First-principles data

crystal; system; method; remark; quadrupole coupling C_Q of ⁷¹Ga [MHz]
InGaZnO4 (amorphous, low density, 5.24 g/cm³); Ga atom (bonded to 4 O at 1.80 to 1.94 Å), defect-free, quenched sample 2; HSE06 on r2SCAN geometries; "such values missed their lab check; a learned potential made the glass; the sign means little, as η is near 1"; -21.3
amorphous Ga2O3; "Ga atom (bonded to 4 O; 3.84 Å from the defect) at interstitial H (charge -1; as a hydroxyl; nearest metals Ga at 2.4 Å, Ga at 2.4 Å, Ga at 2.8 Å, Ga at 3.0 Å and Ga at 3.3 Å)"; LAK on r2SCAN geometries; "such values missed their lab check; a learned potential made the glass; metals trap two of the electrons, and in HSE06 such forms are almost never as stable as charge +1; includes a lasting rearrangement of the glass"; 20.8